DFT results

At the r²SCAN level, Al2 Ni1 Rh1 in P3m1 shows a mass density of 6.614 g cm⁻³, a mean nearest-neighbour distance of 2.445 Å, a lattice constant a of 2.779 Å, a lattice parameter c of 8.091 Å and a mean distance between the rhodium site and the 12 closest atoms of 2.671 Å.